Calculated properties

Cs₄Mn₃InCl₁₂ (Im-3m) / r²SCAN+U+rVV10 / distance to the next valence band of its spin: 2.18 eV
Y₂Cr₂O₇ (C2/m) / r²SCAN+U / distance to the next valence band of its spin: 0.01 eV
Bi₂FeTiO₆ (Pm) / r²SCAN+U / distance to the next valence band of its spin: 1.24 eV
KPb₂CrBr₈ (P2/m) / r²SCAN+U+rVV10 / distance to the next valence band of its spin: 0.05 eV
Rb2PbCoF6 (C2/m) / r²SCAN+U / distance to the next valence band of its spin: 0.01 eV
CuPd₂F₆ (P4₂/mnm) / r²SCAN / distance to the next valence band of its spin: 0.37 eV
CsCrP₂Se₇ (C2) / r²SCAN+rVV10 / distance to the next valence band of its spin: 0.03 eV
RbSrUBr₆ (P-31c) / r²SCAN+U / distance to the next valence band of its spin: 0.00 eV / distance to the valence top of the other spin: 2.54 eV
Sr₂CaRhO₆ (Fm-3m) / r²SCAN / distance to the next valence band of its spin: 0.13 eV
PbCuCoF6 (C2/c) / r²SCAN+U / distance to the next valence band of its spin: 0.00 eV
Sr6CuRu2O12 (C2/m) / r²SCAN / distance to the next valence band of its spin: 0.47 eV
LiUI6 (P-31m) / r²SCAN+rVV10 / distance to the next valence band of its spin: 0.17 eV